Computed values

Formula & Space group & Case & Method & IP [eV] \\
\hline
RbGaF$_4$(100) surface & I-4m2 & slab thickness = 3.7 Å & DFT (PBE) & 7.6 \\